crystal  space group  case  theory  remark  result
Si₀.₅Ge₀.₅(100) with all dimers as OH–Si–Ge–H, alternating in orientation along the row  -  N atom (in N2, which has no bond to the surface; bonded to N; accepting an H bond from O; one of 2 alike) of reacted N2O (split into N2 (with no bond to the surface) and O (on Si)), surface coverage 0.82 nm⁻²  r2SCAN+rVV10  one random arrangement of the alloy; other products may be lower  bond length N-N 1.09 Å; hydrogen-bond length from H to its acceptor (accepted from O) 2.19 Å; height above the adsorbate-free surface's top heavy atom 1.1 Å
a-HfO₂ (6.7 OH/nm²)  -  C atom (in C4H10O3P; bonded to 2 H and 2 C; one of 2 alike) of reacted BuPO3H2 (split into C4H10O3P (on Hf) and H (on O)), surface coverage 0.42 nm⁻²  HSE06 ΔSCF on r2SCAN+rVV10 geometries  not checked against measurements; one small patch, and a learned potential made the glass; other products may be lower  core-level C 1s binding-energy shift (relative to C bonded to 2 H and 2 C in gaseous BuPO3H2, a mean over 2 such atoms) -0.93 eV
amorphous Ga-Zn oxide (Ga:Zn = 5:1)  -  Zn atom (bonded to 5 O; 3.17 Å from the defect) at an O vacancy holding one H (charge -1; as H on metal; the missing O was bonded to 3 Ga; nearest metals Ga at 1.6 Å, Ga at 2.1 Å, Ga at 2.2 Å, Zn at 3.2 Å and Ga at 3.6 Å)  r²SCAN  not checked against measurements; a learned potential made the glass; metals trap two of the electrons; without the cell's charged background, about 0.2 eV higher per unit of positive charge; with the core hole its sign may differ  initial-state Zn 1s binding-energy shift (relative to its element's mean in the defect-free film) -0.02 eV; initial-state Zn 1s binding-energy shift (relative to the same atom without the defect) 0.07 eV
clean Ru(0001)  -  band of the skeletal bend at C bonded to O and Ru (mixed with the skeletal bend at Ru bonded to C and 9 Ru; 2 modes per cell) at the reacting site after the step CoCp(CO)2 → Co(C5H5)(CO)* + CO*, in-plane cell area of 1.0 nm²  r2SCAN+rVV10  such values missed their lab check in r2SCAN+rVV10; the product may have lower forms  harmonic wavenumber (intensity-weighted mean) 433 cm-1; harmonic wavenumber with D in place of H 433 cm-1
gaseous Ru(OOH)F4  -  -  ωB97M-V//ωB97X-D3(BJ)  -  energy of the doublet relative to the quartet 0.8 kJ/mol
H at an interstitial site in amorphous In-W oxide (In:W = 14:1 at. ratio)  -  156-atom model no. 5  r²SCAN  a learned potential made the glass; not checked against measurements; the RPA puts such levels lower in energy  transition level below conduction band (+1/-1, between each charge's most stable site, counting only the hydride at -1) -1.42 eV; transition level below conduction band (+1/-1, between each charge's most stable site) -1.03 eV
loss of one H atom from adsorbed RhH(CO)₄ to the Rh(111) surface, leaving Rh(CO)₄* and H*, at a CO precoverage of 7.9 per nm²  -  in-plane cell area 1.01 nm²  RPBE//rev-vdW-DF2  the clean surface was searched harder than the layer; only an estimate, as no saddle converged; the clean surface's value is doubtful  energy of the transition state less that on the clean surface, both relative to the gas 2.08 eV
fluorinated rutile SnO2(110), with 9.3 F per nm²  -  ligand transfer F* + AlCl2(CH3) → Cl* + AlFCl(CH3), which hands Cl to a top Sn atom (originally bonded to 5 O and 1 F), 1.29 nm² cell  HSE06-D3(BJ)//r2SCAN+rVV10  r2SCAN+rVV10 missed its lab check on barriers; a lower path may exist; sensitive to the slab's thickness  activation barrier (from the adsorbed state) 0.30 eV; transition-state energy (relative to the separated reactants) -1.07 eV; reverse barrier (from the adsorbed products) 0.63 eV
nitrided SiO₂ on the (0001) and (000-1) faces of 4H-SiC  -  N atom (bonded to 1 H at 1.03 Å and 3 Si at 1.86 to 1.96 Å; bonded to the added H; 1.2 Å into the amorphous SiO2 from the interface at the Si face (0001) of 4H-SiC) at interstitial H (charge +1; 1.4 Å into the amorphous SiO2 from the interface at the Si face (0001) of 4H-SiC) in a stack  HSE06  one small model of the interface  intrinsic-atomic-orbital (IAO) charge of N (ground state) -0.93 e
a-InZnO (In:Zn = 1:1)  -  Zn atom (neighbours O at 1.90, 1.94, 2.03 and 2.18 Å; nearest metal In at 2.77 Å; 2.93 Å from the defect) at interstitial H (charge +1; as a hydroxyl; nearest metals Zn at 2.5 Å, Zn at 2.5 Å, Zn at 2.5 Å, In at 2.7 Å and In at 2.8 Å)  HSE06 ΔSCF on r2SCAN geometries  not checked against measurements; a learned potential made the glass; includes a lasting rearrangement of the glass; without the cell's charged background, about 0.2 eV higher per unit of positive charge  core-level Zn 2p binding-energy shift (relative to its element's mean in the defect-free film) 0.90 eV
SiH₃SiHSiH₃ adsorbed on the mixed nickel/silicon-terminated (111) face of NiSi already covered with 6.9 chlorine atoms per square nanometer  -  in-plane cell area 1.16 nm²  optB88-vdW//rev-vdW-DF2  the same calculation in rev-vdW-DF2 missed its lab check on clean surfaces  formation energy (against SiH4(g) and H2(g)) -0.43 eV; change in adsorption energy from the clean surface (positive if weaker) 0.77 eV
hydroxylated monoclinic ZrO2(-111), with 2.3 terminal OH, 2.3 bridging OH and 2.3 H2O per nm²  -  surface O atom (bonded to 3 Zr, and to Zn of the adsorbate; 1.9 Å below the adsorbate-free surface's top heavy atom) beside the adsorbed product of the step O-H* + ZnEt2 → O-ZnEt* + C2H6, coverage 0.75 per nm²  PBEsol ΔSCF on r2SCAN+rVV10 geometries  its lab check passed, but had no case like this; the product may have lower forms  core-level O 1s binding energy (from the vacuum level of the adsorbate-free surface, calibrated to one measured line) 534.53 eV; core-level O 1s binding-energy shift (relative to the substrate's own line) -0.12 eV
near-interface V_N, SiO₂ on the polar faces of GaN  -  interface 2: N-polar GaN(0001̄) against SiO₂, site 3.2 Å into GaN with 4 Ga neighbours  TASK  one site in one model; not converged with the cell's size; the same calculation in HSE06 missed its lab check  transition level above valence band of GaN (+3/+1) 0.50 eV
vapour-phase ligand metathesis SiH(N(CH₃)₂)3 + Si₂H₆ → SiH₂(N(CH₃)₂)2 + CH₃N(CH₃)SiH₂SiH₃  -  -  transition-state theory with Eckart tunneling on ωB97M-V//ωB97X-D3(BJ)  not checked against measurements  log10 of the rate constant in cm³ molecule⁻¹ s⁻¹ (100 °C, high-pressure limit) -29.3; log10 of the rate constant in cm³ molecule⁻¹ s⁻¹ (200 °C, high-pressure limit) -26.4; log10 of the rate constant in cm³ molecule⁻¹ s⁻¹ (300 °C, high-pressure limit) -24.5; log10 of the rate constant in cm³ molecule⁻¹ s⁻¹ (400 °C, high-pressure limit) -23.1
perovskite BaTiO₃ with 4 K at Ba sites and 4 Nb at Ti sites among 8 formula units  -  one SQS cell, fully relaxed to zero stress, Cc symmetry, pseudocubic axes with a ≤ b ≤ c, single domain at 0 K, constant strain  r2SCAN+rVV10 with PBEsol's Born charges and ε∞  this method missed its lab check; the cell is polar, so this may be a frozen ferroelectric's response  lowest principal static permittivity 81.4; middle principal static permittivity 184; highest principal static permittivity 238
Cu substituted at Al sites of the Al₃Sc(111)/3C-SiC(111) coincidence interface, Si-terminated on the 3C-SiC side  -  solute coverage 1 atom per 1.16 nm², 4:13 coincidence cell, 13.9° rotation, SiC strained 4.1% and 4.1%  r²SCAN  not checked against measurements; an idealized interface, with no sites tried inside the SiC; the conductor would break within itself first  free-surface segregation energy from a substitutional site in bulk Al3Sc (negative if bound) (solute on the Al3Sc fracture surface) 0.48 eV
N₂H₄ adsorbed on Mo(321) in the presence of 1.2 preadsorbed ethylbenzene molecules per nm²  -  1.67 nm² cell, PhEt: ethylbenzene  rev-vdW-DF2  this method missed its lab check on clean surfaces  adsorption energy (negative if bound) -1.71 eV
quartz (SiO₂)  P3₂21  germanium–zirconium defect pair (Ge_Si–Zr_Si), spin-polarized, total moment 0 μB at charge state 0 and 1 μB at charge state -1  r²SCAN  the same atoms are lower as another defect; the pair isn't bound at some charges; one vibration describes it poorly; from an extrapolated curve; such barriers missed their lab check, and real ones can be far lower  classical capture barrier from the configuration-coordinate curves (electron capture at charge 0) 0.48 eV; Marcus capture barrier (electron capture at charge 0) 0.36 eV; Marcus capture barrier (hole capture at charge -1) 0.74 eV
InP  -  carbon–cadmium defect pair (C_P–Cd_In), charge -1, spin 1/2, about C3v symmetry, nucleus: In with 4 P at 2.55 to 2.57 Å, 6.57 Å from the atom with the most spin, mean of 3 alike  r2SCAN on HSE06 geometries  the isotropic part lacks core polarization; in a test radical the isotropic part was over 25% off the all-electron value  isotropic ¹¹⁵In hyperfine coupling a 8.74 MHz; axial ¹¹⁵In hyperfine coupling b (A∥ = a + 2b) 3.63 MHz
MgO  -  osmium substituting for magnesium (Os_Mg), charge +2, spin 1, about D4h symmetry, nucleus: Os with 6 O at 1.98 to 2.05 Å, part of the defect and with the most spin  DD-PBE0 on HSE06 geometries  -  net spin on the atom (in its Voronoi cell) 1.515 electrons
otherwise hydrogen-covered silicon (110) face  -  band of the Si-H stretch of SiH bonded to three Si (the higher in wavenumber of 2 such; one mode per cell) at the reacting site after the step SiH3CH3(g) → SiH3* + CH3* (at two bonded surface atoms (bare Si and bare Si)), in-plane cell area of 1.3 nm²  PBEsol  not checked against measurements; the product may have lower forms; rough, from few k-points  infrared intensity (per cell, summed over both in-plane directions) 64 km/mol
MgZnO₂ (Pmc21) with 12.5% of the Mg sites occupied by Al (2.6×10²¹ cm⁻³)  -  ordered alloy, periodically repeated neutral dopants, lattice constants fixed at the undoped r2SCAN values, no SOC  r²SCAN  the same calculation in HSE06 missed its lab check  calculated change in the band gap on doping (between the host-like band edges) -0.078 eV
hexagonal NbN  P6̄m2  vacancy-mediated migration of gallium, substitutional on the N site, paired with V_N  r²SCAN  not checked against measurements  solute-vacancy binding energy (positive if they attract) 0.54 eV
SiCl₂ adsorbed on Ni-terminated δ-Ni₂Si(100) (axes b < a < c) precovered with 5.7 SiCl per nm²  -  in-plane cell area 1.05 nm²  r2SCAN+rVV10//rev-vdW-DF2  the same calculation in rev-vdW-DF2 missed its lab check on clean surfaces; the layer rearranges into a higher form than its reference, and a lower one may exist  adsorption energy (negative if bound) -2.62 eV; change in adsorption energy from the clean surface (positive if weaker) 0.59 eV